| formula | space group | system | functional | remark | result |
|---|---|---|---|---|---|
| polar orthorhombic (Pca21) HfO2 with La on 6.25% of the cation sites and Nb on 6.25% of the cation sites | - | (001) film at +2% biaxial strain, one quasi-random Hf28La2Nb2O64 cell, single domain, axis 1 the long one and 3 along the polarization as counted from fluorite | r²SCAN | not checked against measurements | effective thin-film piezoelectric coefficient d33,f (substrate-clamped, along the surface normal) -8.44 pm/V |
| Si2Ta | P6222, No. 180 | 0.2 at.% excess Ta | PBEsol + transition-state theory with r²SCAN vibrations | the same calculation in r2SCAN missed its lab check on diffusion in compounds; a lower path may exist | activation energy for net-transport (non-tracer) diffusion of Si along the c axis at 300 °C 1.66 eV; log₁₀ of the c-axis Si diffusivity for net mass transport (not the tracer diffusivity) in cm²/s at 100 °C -26.7; log₁₀ of the c-axis Si diffusivity for net mass transport (not the tracer diffusivity) in cm²/s at 300 °C -18.9; log₁₀ of the c-axis Si diffusivity for net mass transport (not the tracer diffusivity) in cm²/s at 400 °C -16.7 |
| adsorbate-free Ge(001)-(2×1) | - | reaction NH3(g) → NH2* + H* (dissociative adsorption) at the two atoms of one dimer (bare Ge and bare Ge), 2.56 nm² cell | transition-state theory on r²SCAN+rVV10 | this method missed its lab check on barriers | log₁₀ of the rate of crossing the barrier from the gas, per free site, in s⁻¹, at p = 1 Torr and T = 300 °C 1.6; log₁₀ of the rate of crossing the barrier from the gas, per free site, in s⁻¹, at p = 1 Torr and T = 400 °C 1.7; log₁₀ of the rate of crossing the barrier from the gas, per free site, in s⁻¹, at p = 1 Torr and T = 500 °C 1.8; log10 of the rate coefficient in s⁻¹ for crossing the barrier out of the adsorbed state at 300 °C 2.0; log10 of the rate coefficient in s⁻¹ for crossing the barrier out of the adsorbed state at 400 °C 3.5; log10 of the rate coefficient in s⁻¹ for crossing the barrier out of the adsorbed state at 500 °C 4.6 |
| gaseous PbF2 | - | name: lead difluoride | ωB97X-D3(BJ) | - | E_ZPE 0.077 eV |
| gaseous mmp | - | name: 1-methoxy-2-methyl-2-propoxyl radical | CCSD(T)//ωB97X-D3(BJ) | - | electron affinity E(optimized neutral) − E(optimized anion) 2.05 eV |
| SiO2 on (111) silicon | - | O atom (bonded to 2 Si at 1.61 to 1.64 Å with an angle of 151°; 4.1 Å from the defect's centre; 0.9 Å into the amorphous SiO2 from the interface) at a Si dangling bond (backed by three Si, a centre of the Pb family) (charge +1; 1.2 Å into the Si from the interface) in a stack | HSE06 ΔSCF | atoms' shifts narrowly missed their lab check; one small model of the interface | ΔBE(O 1s) vs. the interior mean of defect-free amorphous SiO2 -0.56 eV |
| wurtzite AlN | - | Si_N center | HSE | - | minimum Si–Al interatomic distance in charge state 0 2.22 Å; off-centre displacement of the Si atom at charge 0 0.11 Å; minimum Si–Al interatomic distance in charge state -1 2.19 Å; off-centre displacement of the Si atom at charge -1 0.02 Å |
| pair of neutral Sr and Mo atoms in vacuum | - | lowest electronic state found, the interaction energy over the bare nuclei's repulsion | scalar-relativistic r²SCAN | not checked against measurements | screening function at r = 0.8 Å 0.0171; screening function at r = 0.9 Å 0.0122; screening function at r = 1 Å 0.00865; screening function at r = 1.1 Å 0.00608; screening function at r = 1.2 Å 0.00430; screening function at r = 1.3 Å 0.00305 |
| NNi2W3 | P4132, No. 213 | r2SCAN structure | r²SCAN + spin-orbit coupling | - | ballistic-limit conductance per cross-sectional area, current crossing the (001) plane 0.180 ×10¹⁵ S/m²; ballistic-limit conductance per cross-sectional area, current crossing the (110) plane 0.170 ×10¹⁵ S/m²; ballistic-limit conductance per cross-sectional area, current crossing the (111) plane 0.172 ×10¹⁵ S/m² |
| one N atom replacing one O atom in a-Ga2O3 | - | at an O site originally bonded to Ga at 1.86 Å, Ga at 1.89 Å, Ga at 1.96 Å, Fermi level at the conduction band minimum, against ½N2 and ½O2 | HSE | a learned potential made the glass; not checked against measurements, and a related check on crystals missed; a single hole may be bound too weakly; one site in one model | formation energy in charge state 0 4.53 eV |
| unmodified HfO2(-111) in the monoclinic phase | - | ordered monolayer of the carboxylic acid C5H10O2 (R-COOH → RCOO* + H*, R = butyl, H* on a surface anion) | r²SCAN+rVV10 on rev-vdW-DF2 geometries | not checked against measurements; a small difference, which magnifies errors | grafting energy per additional molecule between grafting densities of 2.29 and 4.58 nm⁻² (negative = favourable) -1.8 eV |
| Ca/Si co-substituted wurtzite GaN with cation-site fractions of 16.7% Ca and 16.7% Si | - | (0001) film at +2% biaxial strain, one quasi-random Ga32Ca8Si8N48 cell, single domain | r²SCAN | not checked against measurements | e33 0.99 C/m²; e31 -0.21 C/m²; e15 -0.15 C/m²; effective e31 of a clamped film -0.55 C/m² |
| rutile-type TiO2 with 2 substitutional Y on the Ti sublattice and 1 vacancy on the O sublattice per 8-formula-unit cell | - | lowest arrangement found, (110) film clamped to the lattice of RuO2, space group Cm, the ideal rutile cell's axes a ≤ b | LDA | not checked against measurements; the rutile cell is partly reconstructed; for one orientation of the dopants | lattice parameter along the a axis 4.538 Å; unit-cell dimension b 4.816 Å; cell length c 3.083 Å; V/f.u. 33.05 Å³; maximum deviation from 90° of the angles between lattice vectors 11.1 deg |
| an isolated pair of neutral Ta and Pt atoms | - | lowest electronic state found, relative to the separate atoms | scalar-relativistic r²SCAN | not checked against measurements; lacks spin-orbit coupling, which matters here | pair interaction energy at an interatomic distance of 1.1 Å 174.8 eV; pair interaction energy at an interatomic distance of 1.2 Å 106.1 eV; pair interaction energy at an interatomic distance of 1.3 Å 63.73 eV; pair interaction energy at an interatomic distance of 1.4 Å 37.36 eV; pair interaction energy at an interatomic distance of 1.5 Å 20.62 eV; pair interaction energy at an interatomic distance of 1.6 Å 10.10 eV |
| non-crystalline SiO2 with 4.1 surface OH groups per square nanometer | - | reaction O-H* + Mo(C6H6)2 → O-Mo(C6H6)(C6H6·H)* at a full inhibitor layer of (dimethylamino)trimethylsilane (bound by SiMe3(NMe2) + H* → SiC3H9* + C2H7N; 2.8 per nm²), 1.45 nm² cell, gas at 10 Pa | transition-state theory on ωB97M-V//r²SCAN+rVV10 | not checked against measurements; a spectator ligand has slipped on or left its metal; one patch of a glass that a learned potential made; the slab has a lower form; with estimated vibrations | Ea(from adsorbed state, 250 °C) in the Arrhenius rate law 3.53 eV; log10 of the surface reaction rate constant relative to the adsorbed state, k in s⁻¹, T = 250 °C -22.0; common logarithm of the rate coefficient for the reverse process (per second) at 250 °C 3.1 |
| gaseous GeCl(NH2)⁻ | - | doublet, anion of: amidochlorogermanium | ωB97X-D3(BJ) | - | charge on the Ge atom from Hirshfeld population analysis (HPA) -0.24 e; charge on the Cl atom from Hirshfeld population analysis (HPA) -0.47 e; Hirshfeld charge on the NH2 ligand -0.30 e; Hirshfeld ρs(Ge) 0.87; Hirshfeld ρs(Cl) 0.06; Hirshfeld ρ_spin(NH2) 0.07 |
| otherwise H-covered Si(001)-2×1 | - | reaction GeH3C4H9(g) → GeH2C4H9* + H* (dissociative adsorption) at the two atoms of one dimer (bare Si and bare Si), 2.36 nm² cell | r²SCAN+rVV10 | - | zero-point vibrational energy (ZPVE) correction to the barrier from the adsorbed state -0.02 eV; zero-point energy correction to the transition-state energy relative to the separated reactants -0.03 eV; vibrational zero-point contribution to the adsorption energy ΔE_ads in the pre-reaction complex -0.01 eV; zero-point correction to the reaction energy (from the separated reactants to the product) 0.02 eV |
| the gas-phase dissociative electron attachment e⁻ + MoHCl4 → MoHCl3⁻ + Cl | - | - | B2GP-PLYP-D3(BJ)//ωB97X-D3(BJ) | not checked against measurements | thermochemical threshold Eth(0 K) 0.02 eV |
| dissociative electron attachment to gas-phase RuO2H2 yielding O⁻ and Ru(O)H2 | - | - | r²SCAN-D4//ωB97X-D3(BJ) | not checked against measurements | thermochemical threshold Eth(0 K) 4.13 eV |
| Ti in place of one Pt atom 4.6 Å below the Pt(111) surface | - | - | BEEF-vdW on rescaled rev-vdW-DF2 geometries | the same calculation in rev-vdW-DF2 missed its lab check on pure metals | substitution energy of Ti for Pt relative to bulk Ti and bulk Pt -3.82 eV |
| low-density amorphous InGaZnO4 (4.75 g/cm³) | - | O atom (bonded to 2 In and 1 Zn; 2.90 Å from the defect) at an O vacancy holding one H (charge +1; as H on metal; the missing O was bonded to 2 In, 1 Ga and 1 Zn; nearest metals Zn at 2.1 Å, Ga at 2.2 Å, In at 2.6 Å, In at 2.7 Å and Ga at 3.3 Å) | HSE06 on r²SCAN geometries | such values missed their lab check; a learned potential made the glass; the sign means little, as η is near 1 | ¹⁷O quadrupolar coupling constant C_Q -5.49 MHz |
| deposition of one formula unit of solid Ru2Si3 from the gaseous precursors 2 RuCl4 + 14 SiH2I2 with 7 SiI4 + 4 SiCl2 + 14 H2 as gaseous by-products | - | - | CCSD(T) with measured sublimation enthalpies and rev-vdW-DF2's formation energy of the solid | - | ΔrH(298 K) -9.63 eV |
| the gas-phase protolysis MoCp(CO)2(NO) + HCl → MoCl(CO)2(NO) + CpH | - | - | ωB97M-V//ωB97X-D3(BJ) | this method missed its lab check on activation energies | ΔH‡(298 K) relative to separated reactants on the singlet surface 112.4 kJ mol⁻¹ |
| reaction Mo(N(CH3)2)3N* → Mo(N(CH3)2)3* + N* on Mo/N-terminated β-Mo2N(001) | - | - | harmonic transition-state theory on optB88-vdW//rev-vdW-DF2 | the same calculation in rev-vdW-DF2 missed its lab check on barriers; no saddle, as the path falls straight to the products | lg(k_fwd/s⁻¹) at 200 °C 3.7; lg(k_fwd/s⁻¹) at 300 °C 5.3; lg(k_fwd/s⁻¹) at 400 °C 6.4; lg(k_rev/s⁻¹) at 300 °C, site-normalised, unit coverages 4.4 |
| otherwise H-saturated Si(001)(2×1) | - | reaction SiH2CH3* + H* → SiH2* + CH4(g) (elimination from an adsorbed fragment; the group's CH3 leaves with the other site's H) at the two atoms of one dimer (Ge-SiH2CH3 and Ge-H), 2.36 nm² cell | transition-state theory on HSE06-D3(BJ)//r²SCAN+rVV10 | not checked against measurements | base-10 logarithm of the barrier-crossing rate constant in s⁻¹ at 400 °C -5.8; base-10 logarithm of the barrier-crossing rate constant in s⁻¹ at 600 °C -1.6; base-10 logarithm of the barrier-crossing rate constant in s⁻¹ at 800 °C 1.1; base-10 logarithm of the barrier-crossing rate constant in s⁻¹ at 1000 °C 3.0 |
| amorphous In-Ga-Zn-O (In:Ga:Zn = 1:1:2) | - | 11 O atoms (those within 4 Å of the defect) at an O vacancy holding one H (charge -1; as H on metal; the missing O was bonded to 1 Ga and 2 Zn; nearest metals Ga at 1.8 Å, Zn at 2.0 Å, Zn at 2.6 Å, Zn at 3.2 Å and Zn at 3.7 Å) | r²SCAN | not checked against measurements; a learned potential made the glass; it may ionize in a larger cell; metals trap two of the electrons, and in HSE06 such forms are almost never as stable as charge +1; includes a lasting rearrangement of the glass; without the cell's charged background, about 0.2 eV higher per unit of positive charge | initial-state contribution to the mean oxygen 1s binding-energy shift from the same atoms in the absence of the defect 0.18 eV |
| tetragonal P42/nmc Hf0.5Zr0.5O2 with Al and W substituting 12.5% and 6.25% of the cations, respectively | - | stress-free, one quasi-random Hf13Zr13Al4W2O64 cell | HSE | not checked against measurements; the tetragonal cell is distorted, and is tetragonal only on average | mean electronic dielectric constant 4.45 |
| amorphous In-Zn oxide (In:Zn = 1:3) | - | O atom (bonded to 2 In and 2 Zn; 3.15 Å from the defect) at interstitial H (charge -1; as a hydroxyl; nearest metals Zn at 2.2 Å, In at 2.4 Å, Zn at 2.5 Å, In at 2.6 Å and Zn at 2.6 Å) | LAK on r²SCAN geometries | such values missed their lab check; a learned potential made the glass; it may ionize in a larger cell; metals trap two of the electrons, and in HSE06 such forms are almost never as stable as charge +1; includes a lasting rearrangement of the glass | ¹⁷O quadrupolar coupling constant C_Q 3.31 MHz |
| gas-phase EI fragmentation pathway TaCl2I + e⁻ → TaClI + Cl⁺ + 2e⁻ | - | - | B2GP-PLYP-D3(BJ)//ωB97X-D3(BJ) | not checked against measurements; a ground state's spin is unsure | thermochemical threshold Eth(0 K) 17.71 eV |
| V_O defect in the interface region of a-HfO2 on a-InGa3Zn2O8 | - | 2.6 Å into the amorphous InGa3Zn2O8 from interface 2, at a site bonded to 1 Ga + 1 In + 1 Zn | HSE | one site in one model; this method missed its lab check | isotropic HFCC (115In) of the atom with the largest spin population, charge state +1 2035.1 MHz |
| indium zinc oxide (amorphous, 1 In per 1 Zn) | - | 90 O atoms, defect-free, quenched sample 1 | r²SCAN | not checked against measurements; a learned potential made the glass | mean initial-state O 1s core-level shift (CLS) of the 9 sites with 1 In and 3 Zn nearest neighbours, relative to the mean binding energy of all O sites 0.16 eV; initial-state O 1s core-electron binding energy (CEBE) relative to the mean of all O atoms, averaged across the 5 with bonds to 4 Zn 0.16 eV |
| gas-phase dissociation BMe2(OEt) → BMe(OEt) + CH3 | - | - | CCSD(T)//ωB97X-D3(BJ) | not checked against measurements | ΔE_diss(0 K) 4.35 eV |